r2SCAN+U run on CoBO3 (space group P-1) finished: elastic constant (C44) = 24.4 GPa, elastic constant (C55) = 62.2 GPa, elastic constant (C66) = 26.1 GPa, elastic constant (C14) = -21.6 GPa, elastic constant (C15) = -48.1 GPa, elastic constant (C16) = 5.8 GPa
DFT-r2SCAN run on ordered Hf0.5Ti0.5In (space group P4/mmm) finished: resistivity times mean free path along worst axis = 20.5 ×10⁻¹⁶ Ω m²
DFT-r2SCAN run on Y6ScS8 (space group Fm-3m) finished: states at the Fermi level = 0.36 per eV per atom
r2SCAN shifted to the HSE06 gap run on wurtzite MnSe finished: refractive index at 589 nm (across c) = 2.50, refractive index at 589 nm (along c) = 2.53; vs measured: MnSe (Fm-3m): refractive index 2.83 (long-wavelength limit, n infinity), refractive index 3.12 (at 589 nm)